With TM, we obtain for Ba₃SeO₆ in R3̄ an electron band mass of 0.60 m_0.